First-principles data

Q: What does PBEsol give for Ti at the Zr position (3-fold site) in WZrN₂ [P3] (1/9 substitution)?
A: The unit-cell parameter a is 5.199 Å, the lattice parameter c is 5.820 Å, the average distance from the impurity site to the 3 nearest atoms is 2.013 Å and the volume change per atom is -0.854 %.